| formula | symmetry | system | theory | result |
|---|---|---|---|---|
| CuZn$_3$Zr$_4$N$_8$ | Cm | neutral N vacancy, N-rich conditions | DFT-r2SCAN | defect formation energy -0.43 eV |
| tetragonal Lu$_2$Ge$_2$O$_7$ | - | - | DFT-HSE06 | magnetic moment per atom 0.00 μB/atom |
| BaMgAl$_4$CSe$_6$(110) surface | F$\bar{4}$3m | - | DFT-r2SCAN | γ$_{surf}$ 0.73 J m⁻² |
| AgCd$_{11}$Zn$_4$Te$_{15}$F | Cm | - | HSEsol | formation energy per atom -0.57 eV per atom |
| Cu$_2$SiSe$_3$ | Cc | - | DFT-r2SCAN | mean atomic volume 20.6 Å^3/atom |
| CsAc3Sb2S2 | R-3m | (0001) surface | r2SCAN+rVV10 | γ$_{surf}$ 0.44 J m⁻² |
| Ag$_2$MgSiSe$_3$S | Cm | - | DFT-r2SCAN | magnetic moment per atom 0.00 μB/atom |
| RhAl$_2$(110) surface | I4/mmm | - | DFT-r2SCAN | electron work function 4.63 eV |